First-principles data

amorphous GaZnO_x (Ga/Zn = 1/1), Zn atom (bonded to 4 O; 3.50 Å from the defect) at an O vacancy holding two H (charge 0; as two H on metals; the missing O was bonded to 2 Ga and 1 Zn; nearest metals Ga at 1.8 Å, Ga at 1.9 Å, Zn at 2.4 Å, Zn at 2.6 Å and Ga at 3.4 Å) by r²SCAN (remark: not checked against measurements; a learned potential made the glass; includes a lasting rearrangement of the glass; with the core hole its sign may differ) → initial-state Zn 1s binding energy relative to the average for zinc in the defect-free film 0.45 eV, initial-state contribution to the Zn 1s binding energy shift, referenced to the same atom with no defect present -0.01 eV
an α-In2Se3-type monolayer of AlInSe2Te (Se-Al-Te-In-Se from the bottom), the polar form is the one with its fourfold metal below, in the reversed form with its fourfold metal above, on the polar form's lattice by r²SCAN (remark: not checked against measurements) → relative energy with respect to the polar structure -16.50 meV per 5-atom cell, change in electrostatic potential from the vacuum below to the vacuum above 1.299 V
the reaction SiH3Cl* → SiH3* + Cl* on Si-terminated MnP-type RhSi(011) (axes b < a < c) precovered with 4.4 CH2CHCH2 per nm², 1.58 nm² cell by optB88-vdW//rev-vdW-DF2 (remark: the same calculation in rev-vdW-DF2 missed its lab check on clean surfaces' barriers; the layer rearranges into a higher form than its reference, and a lower one may exist; the path may rise further; only an estimate, as no saddle converged) → activation barrier for the back reaction starting from separately adsorbed products 1.52 eV, TS energy vs. gas-phase reactant 1.01 eV
HfO2 [Pca21], Mg on Hf's site next to N on O's site, charge +2, spin 1/2, on the O site with 3 Hf at a mean 2.10 Å, about C1 symmetry by DD-PBE0 on HSE06 geometries (remark: the electron may be partly the host's own) → sum of Hf atomic spin populations 0.02 electrons, sum of Mg atomic spin populations 0.00 electrons, sum of N atomic spin populations 0.59 electrons, sum of O atomic spin populations 0.38 electrons
quartz (SiO₂) [P3₂21], Al_Si–Sn_Si center, charge 0, spin 1/2, about C1 symmetry, nucleus: O with 1 Si at 1.59 Å and 1 Al at 1.69 Å, 2.67 Å from the atom with the most spin by DD-PBE0 on HSE06 geometries (remark: HSE06, which gave the structure, may spread the hole too far) → isotropic ¹⁷O HFCC -1.74 MHz, anisotropic ¹⁷O hyperfine coupling constant b (A∥ = a + 2b) -4.86 MHz, ¹⁷O NQCC -3.74 MHz, spin density integrated over the atom's Voronoi cell 0.024 electrons
Al₃Sc [Pm3̄m], Cu randomly substituted for Al, defect-to-lattice-site ratio 2.9:100, corresponding to 4% of the aluminum positions by GGA-PBEsol → density ρ 3.22 g/cc, relative volume difference from the pristine crystal with the same number of sites (uncertain by 0.5 percentage points or more) -1.0 %
amorphous In-Ga oxide (In:Ga = 1:5), In atom (bonded to 5 O and 1 H; to 6 O without the defect; 1.86 Å from the defect) at an O vacancy holding one H (charge -1; as H on metal; the missing O was bonded to 1 In and 2 Ga; nearest metals Ga at 1.3 Å, Ga at 2.0 Å, In at 2.2 Å, Ga at 3.5 Å and Ga at 3.6 Å) by HSE06 on r2SCAN geometries (remark: such values missed their lab check, which had only other elements; a learned potential made the glass; metals trap two of the electrons, and in HSE06 such forms are almost never as stable as charge +1) → nuclear quadrupole interaction constant C_Q(¹¹⁵In) 260 MHz
amorphous multicomponent oxide with In, Ga and Zn cations in a mole ratio of 3:1:1, Zn atom (bonded to 4 O; 3.67 Å from the defect) at interstitial H (charge -1; as a hydroxyl; nearest metals In at 2.7 Å, In at 2.7 Å, In at 2.7 Å, In at 2.8 Å and Ga at 3.1 Å) by r²SCAN (remark: not checked against measurements; a learned potential made the glass; metals trap two of the electrons, and in HSE06 such forms are almost never as stable as charge +1; includes a lasting rearrangement of the glass; without the cell's charged background, about 0.2 eV higher per unit of positive charge; with the core hole its sign may differ) → initial-state Zn 1s binding energy relative to the average for zinc in the defect-free film 0.34 eV, initial-state contribution to the Zn 1s binding energy shift, referenced to the same atom with no defect present 0.21 eV